r2SCAN+D4 run on NiPdP4 [P-1] finished: bulk elastic modulus = 124 GPa
DFT-r2SCAN run on Zr3Pt2CuIn2Sb [I-4m2] finished: bulk elastic modulus = 129 GPa
r2SCAN+rVV10 run on Cd7Sb2Te4 [C2/c] finished: bulk elastic modulus = 42 GPa
DFT-r2SCAN run on Li2TiN2 [P-3m1] finished: bulk elastic modulus = 136 GPa
DFT-r2SCAN run on InZr4N3 [P63/mmc] finished: bulk elastic modulus = 184 GPa
DFT-r2SCAN run on Sc2TaC2 [P-3m1] finished: bulk elastic modulus = 139 GPa
DFT-r2SCAN run on Y5Ir2O12 [C2/m] finished: bulk elastic modulus = 164 GPa
r2SCAN+rVV10 run on Bi7InS12 [Pm] finished: bulk elastic modulus = 34 GPa
DFT-PBEsol run on bismuth orthoniobate (BiNbO4) [Pnna] finished: bulk elastic modulus = 87 GPa
r2SCAN+D4 run on Zn2FeRu(P2O7)2 [P-1] finished: bulk elastic modulus = 139 GPa
DFT-r2SCAN run on Rb2CuNbOTe3 [P21/c] finished: bulk elastic modulus = 17 GPa
DFT-r2SCAN run on SnNbS2 [P63/mmc] finished: bulk elastic modulus = 78 GPa
DFT-r2SCAN run on Ti9C4O2 [P-3c1] finished: bulk elastic modulus = 210 GPa
DFT-r2SCAN run on Mg2Zr2C [P-3m1] finished: bulk elastic modulus = 77 GPa
DFT-r2SCAN run on Sc4Ir3Hg2 [R-3m] finished: bulk elastic modulus = 99 GPa
r2SCAN+rVV10 run on YTeF [P-6m2] finished: bulk elastic modulus = 87 GPa